First-principles data

[r²SCAN+rVV10] SiMe3Cl adsorbed on bare TiN(111), ending in Ti, coverage 1.08 per nm², intact (remark: the slab's magnetism is unchecked; the slab's magnetism is probably much exaggerated; at best metastable, as a reacted form is lower in r2SCAN+rVV10): deformation energy of the surface = 0.03 eV, deformation energy of the adsorbate = 0.24 eV, interaction energy of the deformed adsorbate and surface = -1.19 eV, nonlocal dispersion term of the adsorption energy = -0.43 eV
[r²SCAN+rVV10] H2O adsorbed on Si(100)-(2×1), with one Br on each dimer atom, coverage 0.85 per nm², intact: deformation energy of the surface = 0.11 eV, deformation energy of the adsorbate = 0.01 eV, interaction energy of the deformed adsorbate and surface = -0.43 eV, nonlocal dispersion term of the adsorption energy = -0.17 eV, zero-point energy change on adsorption = 0.06 eV, highest harmonic wavenumber of the adsorbate = 3707 cm-1
[r²SCAN+rVV10] TaCl5 adsorbed on β-Si3N4(0001) with 6.0 NH2 and 6.0 NH per nm², coverage 0.67 per nm², intact (remark: a bond of the surface opens): deformation energy of the surface = 3.04 eV, deformation energy of the adsorbate = 1.58 eV, interaction energy of the deformed adsorbate and surface = -6.29 eV, nonlocal dispersion term of the adsorption energy = -0.51 eV, zero-point energy change on adsorption = 0.01 eV, highest harmonic wavenumber of the adsorbate = 360 cm-1
[r²SCAN+rVV10] adsorbed NF3 on 4H-SiC(0001):H with every surface Si site bearing one H, coverage 1.02 per nm², intact: deformation energy of the surface = 0.00 eV, deformation energy of the adsorbate = 0.00 eV, interaction energy of the deformed adsorbate and surface = -0.13 eV, nonlocal dispersion term of the adsorption energy = -0.11 eV, zero-point energy change on adsorption = 0.01 eV, highest harmonic wavenumber of the adsorbate = 1045 cm-1
[r²SCAN+rVV10] PCl3 on H-terminated Si0.5Ge0.5(100)-(2×1), with one H per dimer atom, coverage 0.82 per nm², intact (remark: one random arrangement of the alloy): deformation energy of the surface = 0.01 eV, deformation energy of the adsorbate = 0.00 eV, interaction energy of the deformed adsorbate and surface = -0.35 eV, nonlocal dispersion term of the adsorption energy = -0.25 eV, zero-point energy change on adsorption = 0.01 eV, highest harmonic wavenumber of the adsorbate = 494 cm-1
[r²SCAN+rVV10] HBr adsorbed on the fluorinated m-ZrO2(-111) surface with a surface F density of 18.0 nm⁻², coverage 0.75 per nm², intact (remark: the surface is metastable, as it has a lower form): deformation energy of the surface = 0.11 eV, deformation energy of the adsorbate = 0.00 eV, interaction energy of the deformed adsorbate and surface = -0.49 eV, nonlocal dispersion term of the adsorption energy = -0.19 eV, zero-point energy change on adsorption = 0.05 eV, highest harmonic wavenumber of the adsorbate = 2599 cm-1
[r²SCAN+rVV10] atomic N adsorbed on amorphous Al2O3 with 7.2 F per nm², coverage 0.90 per nm² (remark: one small patch, and a learned potential made the glass; the surface is metastable, as it has a lower form; a bond of the surface opens): deformation energy of the surface = 4.54 eV, interaction energy of the deformed adsorbate and surface = -6.41 eV, nonlocal dispersion term of the adsorption energy = -0.08 eV, zero-point energy change on adsorption = 0.12 eV, highest harmonic wavenumber of the adsorbate = 1230 cm-1
[r²SCAN+rVV10] adsorbed SO2 on unpassivated Ge(100) with a p(2×2) buckled-dimer reconstruction, coverage 0.78 per nm², intact: deformation energy of the surface = 0.54 eV, deformation energy of the adsorbate = 0.71 eV, interaction energy of the deformed adsorbate and surface = -2.71 eV, nonlocal dispersion term of the adsorption energy = -0.20 eV, zero-point energy change on adsorption = 0.03 eV, highest harmonic wavenumber of the adsorbate = 1071 cm-1
[r²SCAN+rVV10] Mo(NMe2)4 adsorbed on amorphous SiO2 with 4.1 F per nm², coverage 0.69 per nm², intact (remark: one small patch, and a learned potential made the glass; the surface is metastable, as it has a lower form; at best metastable, as a reacted form is lower in r2SCAN+rVV10): deformation energy of the surface = 2.02 eV, deformation energy of the adsorbate = 0.93 eV, interaction energy of the deformed adsorbate and surface = -3.76 eV, nonlocal dispersion term of the adsorption energy = -0.70 eV
[r²SCAN+rVV10] BCl3 on amorphous InGaZnO4 with 6.9 OH/nm², coverage 0.86 per nm², intact (remark: one small patch, and a learned potential made the glass; the surface is metastable, as it has a lower form; a bond of the surface opens): deformation energy of the surface = 2.25 eV, deformation energy of the adsorbate = 2.36 eV, interaction energy of the deformed adsorbate and surface = -7.03 eV, nonlocal dispersion term of the adsorption energy = -0.50 eV, zero-point energy change on adsorption = 0.03 eV, highest harmonic wavenumber of the adsorbate = 1196 cm-1
[r²SCAN+rVV10] cyclohexene adsorbed on bare Cu(111), coverage 1.14 per nm², intact: deformation energy of the surface = 0.08 eV, deformation energy of the adsorbate = 0.07 eV, interaction energy of the deformed adsorbate and surface = -0.95 eV, nonlocal dispersion term of the adsorption energy = -0.50 eV
[r²SCAN+rVV10] HF/C54-TiSi2(001) adsorption system with a bare substrate, coverage 0.64 per nm², intact (remark: the thin slab distorts; the surface is metastable, as it has a lower form): deformation energy of the surface = 0.04 eV, deformation energy of the adsorbate = 0.09 eV, interaction energy of the deformed adsorbate and surface = -0.86 eV, nonlocal dispersion term of the adsorption energy = -0.09 eV, zero-point energy change on adsorption = 0.02 eV, highest harmonic wavenumber of the adsorbate = 2833 cm-1